First-principles data

crystal, space group, system, theory, remark, result
Ti5W, "P-1, triclinic", -, HSE06, -, E_f 0.05 eV atom⁻¹
Ag5Sn, "R32, rhombohedral", -, PBEsol, -, intrinsic resistivity at 300 K 9.0 micro-ohm cm
Cd4PbS3Te2, "R3m, rhombohedral", -, rev-vdW-DF2, -, computed min. direct gap 0.192 eV
Co4ZrTaSi4, "Cmmm, orthorhombic", -, r2SCAN, -, distance from Ta to its farthest first-shell neighbor 3.015 Å
FeRh3Al2, "P4/mmm, tetragonal", [100] axis strained uniaxially by -1.5%, PBEsol, without LO-TO splitting, maximum zone-center phonon frequency (no LO-TO splitting) 385 cm⁻¹
Ca2CdH6, "Fm-3m, cubic", -, r2SCAN, doubtful, mean clamped-ion dielectric constant 6.061; long-wavelength index of refraction (isotropic average) 2.462
MgZrIrCo, "F-43m, cubic", "(110) biaxial strain, ε = +3%", TPSS, -, density of electronic states g(E) within roughly 0.2 eV on either side of the Fermi level 0.354 states/eV per atom; mean Fermi velocity ⟨vF⟩ 3.276 10⁵ m/s
Sc3Rh2Zn, P4/mmm, -, MACE-MPA-0 (machine-learned potential), -, G_VRH 44.33 GPa; Young's modulus (Voigt–Reuss–Hill average) 115.4 GPa; elastic modulus C11 150.5 GPa; elastic modulus C12 78.42 GPa; elastic modulus C13 68.89 GPa; elastic modulus C33 138.1 GPa